{"formula": "3R-tungsten disulphide", "xc": "PBE+D3(BJ)", "calculated band gap Eg [eV]": 0.92, "expt.": "optical gap 2.07 eV (3R)"}